Simulation summary

## Sc3Bi2Se (C2/m)
r2SCAN+rVV10 results
Drude plasma frequency: 3.25 eV
RMS Fermi velocity: 4.89 ×10⁵ m/s
electrical resistivity times electron MFP: 23.2 ×10⁻¹⁶ Ω m²
minimum unscreened plasma frequency: 3.01 eV
max. plasma freq.: 3.38 eV
ρλ product along the best axis: 21.5 ×10⁻¹⁶ Ω m²

## Hf3Ni4Sb2As2 (I-42m)
r2SCAN + SOC results
magnitude of the valence-band spin splitting: 31 meV
spin-splitting parameter α of the valence band: 0.22 eV Å
SOC-induced conduction-band spin splitting: 0.00 meV
spin-splitting parameter α of the conduction band: 0.17 eV Å

## Cu2HgSiTeS3 (Cm)
DFT (r2SCAN) results
shear elastic modulus: 26.7 GPa
Young's modulus E: 71.0 GPa
Poisson's ratio (μ): 0.33
ρ: 5.66 g/cm3
bulk modulus: 68.6 GPa
A^U: 0.97

## C7H7IO (Pca21)
r2SCAN+rVV10 results
energy separation ΔE to the next valence band: 0.00 eV

## Ce4Sn3Si (Pm), 119Sn Mössbauer spectrum
DFT (r2SCAN) results
mean IS (vs. CaSnO3 or SnO2): 1.94 mm/s

## Mg6RhGa2 (P-62m)
DFT (r2SCAN) results
Im ε_inter at ħω = 3 eV: 13
Im ε_inter at ħω = 5 eV: 2.7

## FrGa3 (I-4m2)
DFT (r2SCAN) results
Bader volume averaged over Fr sites: 36.6 Å³
Bader volume averaged over Ga sites: 23.8 Å³

## RhTi6S12 (C2/m)
DFT (r2SCAN) results
electric field gradient Vzz at Rh: -1.60 ×10²¹ V/m²
EFG asymmetry (Rh): 0.13

## ordered Cs0.5Rb0.5SnBi (P3m1)
r2SCAN+rVV10 results
Rb NQCC (absolute value): 7.30 MHz
Rb NQR frequency ν_NQR (highest line): 3.65 MHz

## V5WRh2 (Amm2)
DFT (r2SCAN) results
net magnetization: 0.11 μB/atom

## MgPt2Al5 (Immm)
DFT (r2SCAN) results
ρλ figure of merit along the worst transport axis: 17.3 ×10⁻¹⁶ Ω m²

## Zr2MnAl3 (R-3m)
DFT (r2SCAN) results
first-neighbor distance r(Mn–Al): 2.64 Å
first-neighbor distance r(Zr–Al): 3.07 Å

## FrZn4P3 (P4/mmm)
r2SCAN + SOC results
r2SCAN-calculated gap including spin-orbit effects: 0.33 eV

## BaZnGa (Cmce)
DFT (r2SCAN) results
Re εr at 633 nm wavelength: -5.9
imaginary part of the dielectric function at 633 nm: 8.8

## ordered Zr2In0.5Al0.5 (C2/m)
DFT (r2SCAN) results
4d-projected electron count per Zr site in the occupied bands: 3.1
centroid of the occupied Zr 4d PDOS (EF = 0): -1.31 eV
5s-projected electron count per In site in the occupied bands: 1.1
centroid of the occupied In 5s PDOS (EF = 0): -6.07 eV
5p-projected electron count per In site in the occupied bands: 2.3
centroid of the occupied In 5p PDOS (EF = 0): -2.34 eV

## Ba3Rh4Zn4 (I-43m)
DFT (r2SCAN) results
density of states at the Fermi energy: 0.068 per eV per atom

## PdInBi (F-43m)
DFT (r2SCAN) results
volume-normalised absorption cross-section of a small spherical particle in water over 400–700 nm: 18 μm²/μm³
volume-normalised absorption cross-section of a small spherical particle in water over 700–1350 nm: 4.7 μm²/μm³

## LiSrTeBr (R-3m)
hybrid DFT (HSE06) results
calculated minimum direct energy gap: 3.97 eV
calculated energy gap including spin-orbit interaction: 3.38 eV
calculated Eg^dir (with SOC): 3.70 eV

## Hf3Co2Rh (Cmmm)
DFT (r2SCAN) results
Bader volume averaged over Hf sites: 13.9 Å³
Bader volume averaged over Co sites: 17.6 Å³
Bader volume averaged over Rh sites: 21.8 Å³

## Ba3Ag3In2 (Cmcm)
DFT (r2SCAN) results
Drude plasma frequency: 2.18 eV
RMS Fermi velocity: 2.86 ×10⁵ m/s
electrical resistivity times electron MFP: 32.3 ×10⁻¹⁶ Ω m²
minimum unscreened plasma frequency: 1.99 eV
max. plasma freq.: 2.36 eV
ρλ product along the best axis: 26.2 ×10⁻¹⁶ Ω m²

## C6H9O9P3 (P-1)
r2SCAN+rVV10 results
average Bader charge of C: -0.35 e
average Bader charge of H: 0.49 e
average Bader charge of P: 3.69 e
average Bader charge of O: -1.49 e

## PdAgSn2 (P-3m1)
DFT (r2SCAN) results
ρλ figure of merit along the worst transport axis: 14.9 ×10⁻¹⁶ Ω m²

## Zr2Pt2GaBi (I-42d)
DFT (r2SCAN) results
volume: 21.4 Å3/atom

## Pd8In2Ga (Immm)
DFT (r2SCAN) results
formation energy per atom: -0.47 eV per atom

## GaCr5Se8 (C2/m)
DFT (r2SCAN) results
average Bader charge of Ga: 0.65 e
average Bader charge of Cr: 1.25 e
average Bader charge of Se: -0.86 e

## Rb2KTlBr4 (P2/m)
r2SCAN+rVV10 results
hole band mass in a direction inclined at 8° to [001]: 2.6 m_e
hole effective mass along the b axis: 4.2 m_e
effective hole mass along a direction tilted 8° from the normal to the b–c plane: 5.4 m_e

## PbPdNpSe3 (P2_1/m)
r2SCAN+rVV10 results
5f-projected electron count per Np site in the occupied bands: 4.1
centroid of the occupied Np 5f PDOS (EF = 0): -0.83 eV
4p-projected electron count per Se site in the occupied bands: 4.4
centroid of the occupied Se 4p PDOS (EF = 0): -2.92 eV

## Li2Dy2HfS6 (C2/m)
DFT (r2SCAN) results
hole effective mass at 5° from the normal to the ab plane: 0.50 m_e
hole effective mass along the b axis: 2.0 m_e
mh at 5° to [100]: 2.0 m_e

## Sr2Zn4Ga (P2_1/m)
DFT (r2SCAN) results
orbital-resolved DOS at EF for Sr 4d (eV⁻¹ per Sr atom): 0.66
orbital-resolved DOS at EF for Zn 3d (eV⁻¹ per Zn atom): 0.007
orbital-resolved DOS at EF for Ga 4s (eV⁻¹ per Ga atom): 0.043
orbital-resolved DOS at EF for Ga 4p (eV⁻¹ per Ga atom): 0.46

## FePd3O6 (Cmmm)
r2SCAN+U results
formation energy per atom: -0.85 eV per atom

## CsFeMo2O8 (P-3m1)
r2SCAN+U results
electric field gradient Vzz at Mo: 2.38 ×10²¹ V/m²
EFG asymmetry (Mo): 0.01
Mo NQCC (absolute value): 1.26 MHz
Mo NQR frequency ν_NQR (highest line): 0.379 MHz

## Tl2BaS2 (R-3m)
r2SCAN+rVV10 shifted to the HSE06 gap results
calculated optical absorption onset relative to Eg: 0.38 eV
threshold energy for direct absorption of 10 per micrometer: 3.28 eV
optical absorption coefficient for vertical transitions at a wavelength of 589 nm: 0.00 per μm
ideal PCE at 0.5 μm absorber thickness (direct transitions only): 11.0 %